NaCl-type lithium hydride
functional: PBE
effective mass of electrons: 0.29 m0